a 3-atom W cluster on bare α-Al2O3(0001), lowest form found, unreacted with the surface | r²SCAN+rVV10 (remark: this method missed its lab check; the flat form isn't level) | E$_b$ = [n E$_{adatom}$/slab − E$_{cluster}$/slab − (n − 1) E$_{slab}$]/n: 2.31 eV | detachment energy of one atom to an isolated adatom: 4.01 eV | E$_f$/atom, referenced to the bulk metal: 3.80 eV | mean adsorption energy per atom relative to free atoms (positive = exothermic): 4.55 eV
interstitial Y atom in OSG (SiCOH) with two methyl groups per three Si atoms, charge +1, Fermi level at the gap centre, ⟨lowest-energy site⟩ averaged over the simulation cells | HSE06 on r²SCAN geometries (remark: not checked against measurements; the glass is a bond-switching model) | solution energy with a gas-phase Y atom as reference: -4.72 eV
GaN (P63mc) with Be on 2.78% of the Ga sites (1.2×10²¹ cm⁻³), periodic array of neutral dopants, at the undoped r2SCAN lattice, no spin-orbit coupling | LAK on r²SCAN geometries (remark: the same calculation in HSE06 missed its lab check) | theoretical shift in band-gap energy when the undoped host is given as many holes, balanced by a uniform negative background charge: 0.027 eV | blue shift of the absorption edge of the undoped host at the same hole concentration in jellium: 0.298 eV | conductivity effective mass of the undoped host with an equal hole concentration in jellium: 1.47 m_e | unscreened plasma energy of the pristine host with as many holes and a uniform compensating background charge: 1.07 eV
Al3Hf in I4/mmm, Al-Hf divacancy, D022 structure | RPBE + transition-state theory with r²SCAN vibrations (remark: the same calculation in r2SCAN missed its lab check on diffusion in compounds; a lower path may exist) | log10 D$_d$ ∥ c (defect diffusivity in cm²/s, T = 300 °C): -19.7
SiCl$_4$(ads) on bare cubic-phase TaN(100), distorted, coverage 0.65 per nm², reacted: split into Si (on N) and 4 × Cl (on Ta), 4 Si-Cl bonds opened | r²SCAN+rVV10 (remark: this method missed its lab check; the thin slab distorts; the surface is metastable, as it has a lower form; other products may be lower) | ΔE$_{ads}$, reactive, from the gas phase (exothermic < 0): -4.17 eV
SiO$_2$(101) (α-cristobalite, 4.9 single silanols/nm²), band of the skeletal bend at Mo bonded to five C and O (mixed with the skeletal bend at C bonded to Mo and O; one mode per cell) at the reacting site after the step Mo(CO)6 → Mo(CO)5* + CO, supercell cross-section 1.6 nm² | rev-vdW-DF2 (remark: not checked against measurements; the product may have lower forms) | absolute IR intensity A per cell (E-field perpendicular to the surface): 16 km/mol
InAs (F-43m) at a substitutional Be doping level of 5.6×10²⁰ cm⁻³ (In-site dopant fraction x = 3.12%), without spin-orbit coupling, r2SCAN+rVV10 cell size and shape kept as before doping, periodically spaced neutral dopants | LAK on r²SCAN geometries (remark: the same calculation in HSE06 missed its lab check) | blue shift of the absorption edge: 0.362 eV | optical effective mass of the valence-band holes: 0.503 m_e | unscreened plasma frequency: 1.23 eV
third transition state in the aqueous cleavage of the Si-Ge bond of SiH2F-GeH3 (a cluster model of SiGe) by F⁻, 3 further explicit waters, etchant at 1 mol/L, associative path; at this point: Si-Ge breaks | ωB97M-V/SMD//B3LYP-D4 | WBI(Si–Ge_leaving): 0.34 | intrinsic atomic orbital partial charge on the central silicon atom: 1.34 e | intrinsic atomic orbital (IAO) charge of the departing germanium: -0.24 e
the reaction Al(N(CH3)2)2F* → Al(N(CH3)2)F* + N(CH3)2* on Al-terminated γ-TiAl(110) | harmonic transition-state theory on r²SCAN+rVV10//rev-vdW-DF2 (remark: the same calculation in rev-vdW-DF2 missed its lab check on barriers; the slab's lower magnetic state isn't used) | log10 k$_f$(200 °C) in s⁻¹: 2.1 | log10 k$_f$(300 °C) in s⁻¹: 4.1 | log10 k$_f$(400 °C) in s⁻¹: 5.5 | log10 of the reverse rate constant in s⁻¹ at 300 °C, per site at unit coverages: 6.7 | log10 γ at 300 °C, γ = reaction probability per gas-surface collision: 0.0
ZrSi2 in Cmcm, (110) surface, outer planes as cut: Si/Zr/Zr/Si at depths of 0.0/0.5/1.3/1.8 Å, axes: 3.7 × 14.8 × 3.7 Å | optB88-vdW//rev-vdW-DF2 (remark: not checked against measurements) | work function Φ: 4.39 eV [experiment: ZrSi2 (Cmcm): work function 3.95 eV]
Ba-substituted perovskite SrTiO$_3$ (1 Ba on Sr sites per 4 formula units), (001) film clamped to the lattice of SrRuO3, space group Pm, pseudocubic axes a ≤ b | LDA (remark: not checked against measurements; for one orientation of the dopants; its symmetry isn't settled) | a: 3.864 Å | lattice parameter b: 3.864 Å | c-axis length: 3.894 Å | volume per f.u.: 58.14 Å3 | ⟨B–X–B⟩ angle (B = octahedral cation, X = bridging anion): 177.0 °
pristine (110) facet of W, ordered monolayer of the phosphonic acid C2H7O3P (R-PO(OH)2 → RPO3H* + ½ H2, R = ethyl), coverage 3.54 molecules nm⁻², 1 per surface cell | rev-vdW-DF2 (remark: this kind of calculation missed its lab check) | coating thickness t (highest atom of the surface before coating to highest atom of the monolayer, H ignored): 4.5 Å